formula	system	method	remark	gallium 2p core-level binding energy minus its mean value in the film without defects [eV]
InGaZnO₄ in a low-density amorphous state at 5.24 g/cm³	Ga atom (neighbours O at 1.83, 1.85 and 1.93 Å; H at 1.57 Å; nearest metal Ga at 2.99 Å; 1.57 Å from the defect) at an O vacancy holding two H (charge 0; as two H on metals; the missing O was bonded to 2 Ga and 1 Zn; nearest metals Zn at 1.7 Å, Ga at 2.0 Å, Ga at 2.7 Å, Zn at 2.8 Å and Zn at 3.5 Å)	r²SCAN ΔSCF	not checked against measurements; a learned potential made the glass; includes a lasting rearrangement of the glass	0.23